Within r²SCAN, Fe7NiRh [P1] is found to have a formation energy per atom of -0.08 eV atom⁻¹.

WBeB [P4/nmm] was studied in r²SCAN, where its formation energy per atom equals -0.31 eV atom⁻¹.

CsPtTl [Pnma] was studied in r²SCAN, where its formation energy per atom equals -0.16 eV atom⁻¹.

SrRuZn2 [R-3m] (spin-unpolarized) was studied in r²SCAN, where its formation energy per atom equals -0.10 eV atom⁻¹.

Within r²SCAN, GdAl2Si2C4 [P-3m1] is found to have a formation energy per atom of -0.22 eV atom⁻¹.

Within r²SCAN, Zr6Fe14Co8Zn [R3m] is found to have a formation energy per atom of -0.18 eV atom⁻¹.

H3Br3O2 [P1] was studied in optB86b-vdW, where its formation energy per atom equals -0.50 eV atom⁻¹.

Within r2SCAN+rVV10, KMn2SnO6 [Ama2] is found to have a formation energy per atom of -1.99 eV atom⁻¹.